PtTeSe on PtSeTe
functional: HSE06 with r2SCAN's spin-orbit shift
calculated energy gap of PtSeTe: 1.131 eV
calculated energy gap of PtTeSe: 1.131 eV